| compound | space group | functional | result | measured |
|---|---|---|---|---|
| Be5Ni4P | #166 | DFT-r2SCAN | formation energy -0.34 eV per atom | - |
| AuCuMn4 | #123 | DFT-r2SCAN | formation energy -0.22 eV per atom | - |
| cubic Cs3Sb | Fm-3m | r2SCAN+rVV10 | density 4.61 g/cm³; energy above competing phases -56 meV/atom; cohesive energy 1.86 eV/atom | density 4.4 g/cm³ (cubic) |
| ScRe3Si8 | P4/mmm | DFT-r2SCAN | formation energy -0.23 eV per atom | - |
| V2MnO4 | #227 | r2SCAN+U | formation energy -2.41 eV per atom | - |
| Pt3Mn2La | #65 | DFT-r2SCAN | formation energy -0.85 eV per atom | - |
| GaLi3 | #225 | DFT-PBE | formation energy -0.22 eV per atom | - |
| Ru9Lu3Si2B4 | #191 | DFT-r2SCAN | volume 13.8 Å³ per atom | - |